Q: What does r²SCAN+rVV10 give for a free-standing (001) slab of monoclinic (P21/c) HfO₂ with 6 cation layers (1 × (2 N replacing 3 O) per surface in a 26 Å² cell) (remark: not checked against measurements)?
A: The surface energy (mean of both faces, relative to the crystal and free NH3 and H2O at 0 K) is 5.41 J/m2, the energy relative to the bulk monoclinic (P21/c) phase and free NH3 and H2O at 0 K is 1483.7 meV per cation, the energy change from the bare film (per 3 O replaced by 2 N, taking up NH3 and giving off H2O, negative if favorable) is 5.557 eV, the magnitude of the difference between its faces' vacuum levels is 0.00 eV and the change in ionisation energy from the bare film (from the bulk band edge, mean of both faces) is 0.31 eV.

Task: estimate the PBEsol on r²SCAN+rVV10 geometries result for a freestanding (110)-oriented ZrO₂ thin film 8 cation layers thick, cut from the ferroelectric orthorhombic Pca2_1 phase (P ∥ c, 1 × (O → 2 F) per face, 37 Å² cell) (remark: not checked against measurements).
Answer: surface energy (mean of both faces, relative to the crystal and free HF and H2O at 0 K) 0.29 J/m2, energy relative to the bulk monoclinic (P21/c) phase and free HF and H2O at 0 K 137.6 meV per cation, energy of the crystal that it was cut from relative to the bulk monoclinic (P21/c) phase 52.3 meV per cation, energy change from the bare film (per O replaced by 2 F, taking up HF and giving off H2O, negative if favorable) -2.859 eV and magnitude of the difference between its faces' vacuum levels 0.00 eV

Q: What does r²SCAN on r²SCAN+rVV10 geometries give for a free-standing (001) slab of monoclinic (P21/c) Hf₀.₅Zr₀.₅O₂ with 5 cation layers (alternating Hf/Zr atomic layers, clean surfaces) (remark: not checked against measurements)?
A: The surface energy (mean of both faces) is 1.66 J/m2, the energy relative to the bulk monoclinic (P21/c) phase is 552.4 meV per cation, the energy of the crystal that it was cut from relative to the bulk monoclinic (P21/c) phase is 0.3 meV per cation and the magnitude of the difference between its faces' vacuum levels is 0.06 eV.